orthorhombic VTbB₄ (space group Cmmm, orthorhombic) by DFT-PBE (remark: 4f moments left out) => total magnetic moment per atom 0.0 Bohr magnetons per atom